DFT results

Within DFT (r2SCAN), a neutral Pd vacancy in Y3PdZn2 [P4/mmm] (24-atom cell) is found to have a mean outward shift of the defect site's first shell of neighbours of 0.003 Å and a largest shift of a host atom of 0.013 Å.

Within DFT (r2SCAN), a neutral Ag vacancy (V(Ag)) in Sc2MnAgC [P4/mmm] (periodic cell with 30 atoms) (remark: not the ground state) is found to have a mean outward shift of the defect site's first shell of neighbours of -0.013 Å and a largest shift of a host atom of 0.025 Å.

A neutral Sr vacancy (V(Sr)) in Ba3SrPt3 [R-3] (periodic cell with 28 atoms) was studied in DFT (r2SCAN), where its mean outward shift of the defect site's first shell of neighbours equals 0.392 Å and its largest shift of a host atom equals 0.512 Å.

A neutral Sc vacancy in Sc2Ta3C4 [C2/m] (27-atom cell) was studied in DFT (r2SCAN), where its mean outward shift of the defect site's first shell of neighbours equals 0.061 Å and its largest shift of a host atom equals 0.090 Å.

A neutral Co vacancy (V(Co)) (next to 4 Al, 4 Co, 3 Ni and 1 Pt) in Co6PtNi2Al3 [C2/m] (periodic cell with 24 atoms) was studied in DFT (PBEsol), where its mean outward shift of the defect site's first shell of neighbours equals -0.012 Å and its largest shift of a host atom equals 0.165 Å.

A neutral Sb vacancy (V(Sb)) (next to 1 Ga and 3 In) in In3GaPSb3 [R3m] (periodic cell with 32 atoms) was studied in DFT (r2SCAN), where its mean outward shift of the defect site's first shell of neighbours equals -0.264 Å and its largest shift of a host atom equals 0.488 Å.

A neutral Se vacancy (V(Se)) in Hf2ZrS3Se3 [P31m] (periodic cell with 27 atoms) was studied in r²SCAN+D3(BJ), where its mean outward shift of the defect site's first shell of neighbours equals 0.314 Å and its largest shift of a host atom equals 0.318 Å.

Within DFT (r2SCAN), neutral Mg on the Ag site (Mg(Ag)) (site 1 of 3) in Sr2MgAg4Ga3 [P-4m2] (periodic cell with 30 atoms) is found to have a mean outward shift of the defect site's first shell of neighbours of 0.086 Å and a largest shift of a host atom of 0.118 Å.

A neutral Cu vacancy in Mg2NiCu3 [R-3m] (24-atom cell) was studied in DFT (r2SCAN), where its mean outward shift of the defect site's first shell of neighbours equals -0.034 Å and its largest shift of a host atom equals 0.054 Å.

A neutral F vacancy (V(F)) (site 3 of 3) in CsHPtF6 [C2] (periodic cell with 36 atoms) was studied in DFT (r2SCAN), where its mean outward shift of the defect site's first shell of neighbours equals 0.333 Å and its largest shift of a host atom equals 2.044 Å.

Within r²SCAN+D3(BJ), neutral Se on the Sn site (Se(Sn)) (site 1 of 3) in ZrSn3SSe7 [P1] (periodic cell with 24 atoms) is found to have a mean outward shift of the defect site's first shell of neighbours of -0.021 Å and a largest shift of a host atom of 0.031 Å.

A neutral I vacancy (V(I)) (next to 2 I and 1 Sr) in SrI4 [P-1] (periodic cell with 30 atoms) was studied in DFT (PBEsol), where its mean outward shift of the defect site's first shell of neighbours equals -0.646 Å and its largest shift of a host atom equals 1.525 Å.

A neutral Pt vacancy (V(Pt)) in Ir3Pt [P4/mmm] (periodic cell with 48 atoms) was studied in DFT (r2SCAN), where its mean outward shift of the defect site's first shell of neighbours equals -0.060 Å and its largest shift of a host atom equals 0.128 Å.

A neutral B vacancy (V(B)) (site 1 of 3) in AlB3P4 [R3m] (periodic cell with 32 atoms) was studied in DFT (r2SCAN), where its mean outward shift of the defect site's first shell of neighbours equals 0.026 Å and its largest shift of a host atom equals 0.068 Å.

Neutral Ga on the Cu site (Ga(Cu)) in BaCu2GaSe4 [I-42m] (periodic cell with 32 atoms) was studied in DFT (r2SCAN), where its mean outward shift of the defect site's first shell of neighbours equals -0.059 Å and its largest shift of a host atom equals 0.298 Å.

Within DFT (r2SCAN), a neutral Ge vacancy in Mg2FeRh4Ge [P4/mmm] (32-atom cell) is found to have a mean outward shift of the defect site's first shell of neighbours of 0.071 Å and a largest shift of a host atom of 0.090 Å.

A neutral S vacancy (V(S)) in Zr5Sn3S [P63/mcm] (periodic cell with 36 atoms) was studied in DFT (r2SCAN), where its mean outward shift of the defect site's first shell of neighbours equals -0.059 Å and its largest shift of a host atom equals 0.189 Å.

Within DFT (r2SCAN), neutral Zn on the Ru site (Zn(Ru)) in Sc4RuZn [P4/mmm] (periodic cell with 24 atoms) is found to have a mean outward shift of the defect site's first shell of neighbours of 0.050 Å and a largest shift of a host atom of 0.050 Å.

Within DFT (r2SCAN), neutral P on the Mo site (P(Mo)) (next to 5 As and 3 P) in Mo4P3As5 [Cm] (periodic cell with 36 atoms) is found to have a mean outward shift of the defect site's first shell of neighbours of 0.067 Å and a largest shift of a host atom of 0.191 Å.

Within DFT (r2SCAN), a neutral Pt-on-V antisite (site 2 of 5) in V12Pt3As [Pmmm] (32-atom cell) is found to have a mean outward shift of the defect site's first shell of neighbours of 0.028 Å and a largest shift of a host atom of 0.129 Å.

Within DFT (r2SCAN), a neutral Ge vacancy in SrCoRuGe2 [I-4m2] (25-atom cell) is found to have a mean outward shift of the defect site's first shell of neighbours of -0.281 Å and a largest shift of a host atom of 0.685 Å.

Within DFT (r2SCAN), a neutral Sb-on-S antisite (next to 2 Sb and 1 Y) in K2YSbS4 [P2/m] (32-atom cell) is found to have a mean outward shift of the defect site's first shell of neighbours of 0.006 Å and a largest shift of a host atom of 0.248 Å.

Within DFT (r2SCAN), a neutral Ga vacancy (V(Ga)) in Au4GaSnSb2 [I4/mmm] (periodic cell with 32 atoms) is found to have a mean outward shift of the defect site's first shell of neighbours of 0.068 Å and a largest shift of a host atom of 0.097 Å.

A neutral Hf vacancy (V(Hf)) (3-fold site) in Hf3C2Sb [P63/mmc] (periodic cell with 48 atoms) was studied in DFT (r2SCAN), where its mean outward shift of the defect site's first shell of neighbours equals 0.106 Å and its largest shift of a host atom equals 0.106 Å.